When monoclinic (P21/c) Hf0.5Zr0.5O2 with Ti on 6.25% of the cation sites (clamped to the polar phase's (001) plane at -1% biaxial strain, in its own lowest orientation, one quasi-random Hf15Zr15Ti2O64 cell) is calculated with r2SCAN+rVV10, the ECN of O is 3.4 and the average bond distance of O to its bonded neighbors is 2.115 Å.